r²SCAN molecular dynamics run on monolayer of MoS2, one impact of a neutral 25 eV Xe atom, incident along the normal, aimed at a point 0.1 Å from the highest Mo atom, on a line that passes 1.77 Å from S at the top and 1.80 Å from S at the top, slab at 0 K (remark: not checked against measurements; one trajectory, not a mean) finished: outgoing kinetic energy of the scattered xenon projectile = 5.20 eV, final-to-initial energy ratio of scattered Xe = 20.8 %, polar exit angle θf of scattered Xe, measured from the normal = 5 degrees, angle through which the reflected Xe projectile is deflected from its original direction = 175 degrees